{"formula": "ScMnGe", "sg": "P-62m", "xc": "TPSS", "density of states N(E) averaged over approximately EF ± 0.4 eV [states/eV per atom]": 0.887, "spin polarisation near the Fermi level [%]": -29.26, "largest local magnetic moment (spin contribution) [μ_B]": 3.091}
{"formula": "Au4In2SnBi3Sb2", "sg": "I-42m", "xc": "DFT (PBEsol)", "density of states N(E) averaged over approximately EF ± 0.4 eV [states/eV per atom]": 0.423, "maximum phonon frequency at Γ (simulation cell) [cm⁻¹]": 137.8, "mixing energy relative to Au2InSn2Sb and Au2InBi2Sb in the P-4m2 structure [meV atom⁻¹]": -1.692}